Calculated properties

Crystal  Symmetry  Case  Method  Result
orthorhombic BaMg₂Pd  Cmcm, No. 63  (0 4 1) slab  r2SCAN  surface formation energy 0.62 J m-2
monoclinic CoSb₂ (cobalt diantimonide)  P2₁/c, No. 14  -  r2SCAN  ΔEf -0.02 eV atom⁻¹
A15 Mo₃Ir  -  (1 1 1) slab  PBEsol  surface formation energy 3.23 J m-2
triclinic LiCa₇La₁₆Sn₈O₄₈  P1̄, No. 2  -  HSE06  magnetic moment per atom 0.00 Bohr magnetons per atom
Rh5IrSe8  P2/m  (100) surface, slab: large  RPBE  sulfur adsorption energy calculated with the RPBE functional -0.80 eV; DFT-RPBE ΔΔE_ads(H − S) 0.56 eV
monoclinic K₄LiCuAs₂  C2/m, No. 12  -  r2SCAN  ΔEf -0.54 eV atom⁻¹
Mg30CdFeO32  P4/mmm  -  r2SCAN+U  site magnetic moment (max.) 3.36 Bohr magnetons; saturation magnetisation μ_0M_s 0.08 T; energetic preference for ferromagnetism over the lowest-lying alternative ordering 1 meV per magnetic atom
triclinic HgIn₆Te₄  P1̄, No. 2  (1̄ 1 1) slab  r2SCAN+rVV10  surface formation energy 0.36 J m-2